Calculated properties

- Bi2S6Sr5Te2(0001) (space group P-3m1): r2SCAN+rVV10 surface energy σ 0.1 J/m2
- In3Zr (space group I4/mmm): r2SCAN volume per atom 22 A^3/atom
- In4Se3S (space group P63mc), (11-20) surface: RPBE DFT-RPBE adsorption energy E_ads of C 4.41 eV
- kesterite-type CZTSe(1 0 1): RPBE (remark: relaxed again to a volume 9% larger than its try's) DFT-RPBE adsorption energy E_ads of H 0.54 eV
- AgCu9 (space group C2/m): r2SCAN G-modulus 50 GPa, modulus of elasticity 136 GPa
- palmierite-type Ba3Nb2O8: r2SCAN G-modulus 28 GPa, modulus of elasticity 73 GPa
- CaN2Zn2 (space group P-3m1): r2SCAN B0 135 GPa
- AuLa4LiO8 (space group Cmmm): HSE06 calculated energy band gap 3.4 eV